Simulation summary

- Sn2S3Se (space group Cm), Cm order with 42% unlike pairs: r²SCAN+rVV10 ΔE relative to the Cm ordered structure (38% unlike pairs) -0.114 meV/atom